At the r²SCAN with HSE06's shift level, amorphous Ge50Si11Te39 (remark: a learned potential made the glass) shows a refractive index at 1550 nm of 4.485. According to r²SCAN+rVV10, amorphous La57Ti28Al15 oxide (remark: a learned potential made the glass) has a ρ of 5.378 g/cm³, an E-modulus of 91.2 GPa, a mean cation coordination number of 6.21, an avg. bond length of 2.287 Å and a formation energy of -3.59 eV per atom. According to r²SCAN with HSE06's shift, amorphous Al0.6Sr0.4O1.3 (remark: a learned potential made the glass) has a calculated optical gap E_opt from Tauc extrapolation of 5.19 eV and a refractive index at 633 nm of 1.684. According to r²SCAN+rVV10, amorphous As11Sb32Te57 (remark: a learned potential made the glass) has a ρ of 5.787 g/cm³, an E-modulus of 22.0 GPa, a ⟨CN⟩ of 2.66, an avg. bond length of 2.849 Å and a formation energy of 0.0316 eV per atom. According to r²SCAN+rVV10, amorphous Zn0.68Sn0.25Ga0.07O1.285 (remark: a learned potential made the glass) has a ρ of 5.912 g/cm³, an E-modulus of 102 GPa, a mean cation coordination number of 4.68, an avg. bond length of 2.007 Å and a formation energy of -1.66 eV per atom. According to r²SCAN+rVV10, amorphous SiAlOxNy (Si:Al = 79:21, O:N = 79:21) (remark: a learned potential made the glass) has a ρ of 2.669 g/cm³, an E-modulus of 121 GPa, a mean cation coordination number of 4.05, an avg. bond length of 1.686 Å and a formation energy of -2.53 eV per atom. According to r²SCAN+rVV10, amorphous (In2O3)0.537(ZnO)0.26(Ga2O3)0.089(SnO2)0.114 (remark: a learned potential made the glass) has a ρ of 6.560 g/cm³, an E-modulus of 114 GPa, a mean cation coordination number of 5.32, an avg. bond length of 2.106 Å and a formation energy of -1.77 eV per atom. According to r2SCAN, amorphous SiSrOxNy (Si:Sr = 75:25, O:N = 81:19) (remark: a learned potential made the glass) has an εs of 7.51. According to r²SCAN with HSE06's shift, amorphous Hf90Al10 oxynitride with 14% N (remark: a learned potential made the glass) has a calculated optical gap E_opt from Tauc extrapolation of 4.11 eV and a refractive index at 633 nm of 2.173. According to r²SCAN+rVV10, amorphous Si70Ca30 oxide (remark: a learned potential made the glass) has a ρ of 2.555 g/cm³, an E-modulus of 63.7 GPa, a mean cation coordination number of 4.58, an avg. bond length of 1.927 Å and a formation energy of -3.08 eV per atom. According to r2SCAN, amorphous SiYAlTiOxNy (Si:Y:Al:Ti = 44:28:20:8, O:N = 83:17) (remark: a learned potential made the glass) has a calculated electronic band gap taking tail states into account of 2.63 eV. At the r²SCAN+rVV10 level, amorphous Zn0.65Sn0.15Al0.13Si0.07O1.285 (remark: a learned potential made the glass) shows a ρ of 5.258 g/cm³, an E-modulus of 102 GPa, a mean cation coordination number of 4.53, an avg. bond length of 1.956 Å and a formation energy of -1.97 eV per atom. According to r²SCAN+rVV10, amorphous Hf0.54Ta0.37La0.09O2.14 (remark: a learned potential made the glass) has a ρ of 8.579 g/cm³, an E-modulus of 115 GPa, a mean cation coordination number of 6.36, an avg. bond length of 2.112 Å and a formation energy of -3.47 eV per atom. According to r²SCAN with HSE06's shift, amorphous Sn0.33In0.26Al0.24Ga0.17O1.665 (remark: a learned potential made the glass) has a refractive index at 633 nm of 1.971. At the r2SCAN level, amorphous Hf82Al10Zr8 oxide (remark: a learned potential made the glass) shows an εs of 19.8. At the r²SCAN with HSE06's shift level, amorphous As50Sb12Se38 (remark: a learned potential made the glass; this method failed a lab check: Tauc gap, between like materials) shows a calculated optical gap E_opt from Tauc extrapolation of 1.08 eV.